| Compound | Symmetry | Method | Result |
|---|---|---|---|
| HgMgCa | Pnma, #62 | Meep, on r2SCAN | WGP extinction ratio at 193 nm 4.7 dB; transmittance of the wire-grid polariser at a wavelength of 193 nm 20 % |
| stannite-type GaZn2CuS4 | - | Boltzmann equation in r2SCAN | wave-like tunneling fraction of the lattice thermal conductivity at 300 K from the Boltzmann transport equation with r2SCAN 1.34 %; κ_ph anisotropy (most conductive over least conductive direction) at T = 300 K in r2SCAN 1.06; κ_lat along the lowest-conductivity axis (T = 300 K, r²SCAN) 15.87 W/m-K; mean phonon Γ/ω (r2SCAN, 300 K) 2.3 %; BTE-calculated mean phonon thermal conductivity κ_ph at 300 K using the r²SCAN functional 16.18 W/m-K |